DFT results

At the r2SCAN molecular dynamics level, the recoil ejection of Br from the surface of Si(100)(2×1) with H–Si–Si–H dimers after replacement of H by Br to a coverage of 1.7 × 10¹⁴ atoms/cm² (1.18 nm² slab at 0 K, outermost Br with 1 bond to substrate Si, launched at 4.947 eV along the outward normal, single run) shows a surface-normal KE of Br (t = 16.19 fs) of 4.13 eV, a surface-normal KE of Br (t = 33.79 fs) of 3.00 eV, a surface-normal KE of Br (t = 53.59 fs) of 2.02 eV, a surface-normal KE of Br (t = 77.79 fs) of 1.23 eV and a surface-normal KE of Br (t = 110.79 fs) of 0.79 eV.